Computed values

## a-InZnO (In:Zn = 2:1), In atom (bonded to 5 O and 1 H; to 5 O without the defect; 2.03 Å from the defect) at interstitial H (charge -1; as H on metal; nearest metals In at 1.9 Å, In at 2.0 Å, Zn at 2.5 Å, Zn at 2.8 Å and In at 3.0 Å)
LAK on r²SCAN geometries results
remark: such values missed their lab check, which had only other elements; a learned potential made the glass; usually not the lowest form at this charge
¹¹⁵In NMR quadrupolar coupling parameter C_Q: 132 MHz

## a-InZnO (In:Zn = 5:1), In atom (bonded to 6 O; 3.90 Å from the defect) at an O vacancy (charge +2; the missing O was bonded to 1 In and 2 Zn; nearest metals In at 2.2 Å, Zn at 2.3 Å, Zn at 2.5 Å, In at 3.2 Å and In at 3.7 Å)
LAK on r²SCAN geometries results
remark: such values missed their lab check, which had only other elements; a learned potential made the glass
¹¹⁵In NMR quadrupolar coupling parameter C_Q: 333 MHz